a-La31.2Hf4.4Mg4.4O60
functional: r2SCAN+rVV10
remark: a learned potential made the glass
density: 6.335 g/cm^3
modulus of elasticity in tension: 83.6 GPa
average coordination number of the cations: 6.18
average distance between bonded atoms: 2.390 Å
formation energy per atom: -3.60 eV atom⁻¹

a-Hf22.7Al7.1Ta4.1O66.2
functional: r2SCAN+rVV10
remark: a learned potential made the glass
density: 8.328 g/cm^3
modulus of elasticity in tension: 142 GPa
average coordination number of the cations: 6.02
average distance between bonded atoms: 2.046 Å
formation energy per atom: -3.53 eV atom⁻¹

amorphous Hf86Zr14 oxynitride with 12% N
functional: r2SCAN+rVV10
remark: a learned potential made the glass
density: 9.166 g/cm^3
modulus of elasticity in tension: 164 GPa
average coordination number of the cations: 6.35
average distance between bonded atoms: 2.119 Å
formation energy per atom: -3.45 eV atom⁻¹

a-Zn14.1Si13.3B12.9O59.8
functional: r2SCAN+rVV10
remark: a learned potential made the glass
density: 3.094 g/cm^3
modulus of elasticity in tension: 52.1 GPa
average coordination number of the cations: 3.74
average distance between bonded atoms: 1.692 Å
formation energy per atom: -2.41 eV atom⁻¹

amorphous Al42Si38Hf20 oxynitride with 35% N
functional: r2SCAN+rVV10
remark: a learned potential made the glass
density: 4.503 g/cm^3
modulus of elasticity in tension: 148 GPa
average coordination number of the cations: 4.55
average distance between bonded atoms: 1.864 Å
formation energy per atom: -2.48 eV atom⁻¹

amorphous Ti73Nb27 oxide
functional: r2SCAN+rVV10
remark: a learned potential made the glass
density: 4.101 g/cm^3
modulus of elasticity in tension: 106 GPa
average coordination number of the cations: 5.62
average distance between bonded atoms: 1.951 Å
formation energy per atom: -3.16 eV atom⁻¹

a-Zn23.5Sn10.2Ga9O57.4
functional: r2SCAN+rVV10
remark: a learned potential made the glass
density: 5.880 g/cm^3
modulus of elasticity in tension: 111 GPa
average coordination number of the cations: 4.76
average distance between bonded atoms: 1.997 Å
formation energy per atom: -1.73 eV atom⁻¹

a-Hf38.3O32.1N29.6
functional: r2SCAN+rVV10
remark: a learned potential made the glass
density: 10.15 g/cm^3
modulus of elasticity in tension: 173 GPa
average coordination number of the cations: 6.01
average distance between bonded atoms: 2.140 Å
formation energy per atom: -2.73 eV atom⁻¹